At the DD-PBE0 level, amorphous InGaZnO₄ containing an O_i defect (at a site where it rests at charge 0 as a peroxide ion, with O bonded to Ga at 1.94 Å, Ga at 2.32 Å, and O bonded to Ga at 1.89 Å, Zn at 2.27 Å, Zn at 2.36 Å) (remark: a learned potential made the glass; not checked against measurements, and a related check on crystals missed; a single hole may be bound too weakly; one site in one model) shows a charge-state transition level (0/1-) under the CBM of 0.93 eV, a charge-state transition level (1-/2-) under the CBM of 2.11 eV, a charge-state transition level (0/1-) referenced to the VBM of 2.60 eV and a charge-state transition level (1-/2-) referenced to the VBM of 1.42 eV.
At the PBE0-D3(BJ) level, the gas-phase reaction Hf(OEt)4 + NH3 → Hf(NH2)(OEt)3 + EtOH (remark: not checked against measurements; the saddle lies below the separated products; the barrier from the reactants' complex may be much higher) shows a single-step enthalpy barrier at 298 K from separated reactants of 34.4 kJ/mol and a ΔS^‡ of the elementary step at 298 K and 1 bar, vs. separated reactants of -185 J/(mol K).
According to RPBE on rescaled r2SCAN geometries, an isolated [100] wire in vacuum, 0.49 nm in diameter, of niobium phosphide (space group I4₁md, No. 109) (4 atoms per unit cell, composition Nb₂P₂, T = 300 K, transport along the wire axis) (remark: not checked against measurements) has a ballistic-limit conductance (chemical potential shift Δμ = -0.2 eV) of 1.55 G₀, a ballistic-limit conductance (chemical potential shift Δμ = -0.1 eV) of 0.478 G₀, a ballistic-limit conductance (chemical potential shift Δμ = +0.1 eV) of 0.619 G₀ and a ballistic-limit conductance (chemical potential shift Δμ = +0.2 eV) of 0.997 G₀.
At the a collision-limit estimate on PBE0-D3(BJ) level, the gas-phase reaction Zr(NMe2)3(OEt) → Zr(NMe2)3 + OEt (remark: not checked against measurements) shows an upper-limit estimate of log10(k∞ / s⁻¹) at T = 200 °C of -31.8, an upper-limit estimate of log10(k∞ / s⁻¹) at T = 300 °C of -22.9 and an upper-limit estimate of log10(k∞ / s⁻¹) at T = 400 °C of -16.6.
According to optB88-vdW//r2SCAN+rVV10, the reaction O-H* + MoCl5 → O-MoCl4* + HCl at a full inhibitor layer of butylphosphonic acid (bound by BuPO3H2 + OH* → PC4H10O3* + H2O; 4.7 per nm²), less one molecule per cell, on amorphous Ta₂O₅ with 4.7 OH/nm² (A = 1.27 nm² per cell) (remark: not checked against measurements; one patch of a glass that a learned potential made; other bonds change too; the reference layer relaxed to a lower form; the separated products may be too high; the slab has a lower form) has an overall energy change of reaction from isolated reactants to isolated products of 0.36 eV.
According to ωB97M-V/SMD//B3LYP-D4, the aqueous cleavage of the Hf-O bond of Hf(OH)3-OY(OH)2(H2O) (a cluster model of doped or mixed HfO2) by acid hydrolysis with H3O⁺ (extra explicit H2O: 3, etchant: 1 mol/L, reaction type: hydrolysis) (remark: this method missed its lab check; includes the metal's uptake of water; the metal may hold too few waters; forms with a further bridge, which can be much lower, were left out) has a reactant complex (RC) electronic energy relative to infinitely separated reactants of -224.8 kJ/mol and an electronic energy of the transition state relative to the separated reactants (Hf-O breaks and H transfer) of -171.9 kJ/mol.
At the PBEsol ΔSCF on r2SCAN+rVV10 geometries level, an O atom (bonded to 2 Si and Ti of the surface) of reacted NO (split into N (on Si and Ti) and O (on Si and Ti)) on clean C54-TiSi₂(001) slab (adsorption density 0.64 nm⁻²) (remark: its lab check passed, but had no case like this; the thin slab distorts; the surface is metastable, as it has a lower form; other products may be lower) shows an O 1s binding energy (referenced to the Fermi level, calibrated to one measured line) of 531.57 eV.
According to r2SCAN + Kubo-Greenwood on PBEsol geometries, a random distribution of Ti on the Hf sublattice of hafnium nitride (space group Fm-3m, No. 225) (24% of Hf sites, equivalent to 12.0 per 100 total lattice sites, no thermal vibrations, isotropic average) (remark: not checked against measurements; the extrapolation to zero broadening is over 20% unsure) has an electrical resistivity in the T → 0 limit of 9.7 μΩ cm and a ratio of residual resistivity ρ0 to defect content of 0.81 μΩ cm per % of sites.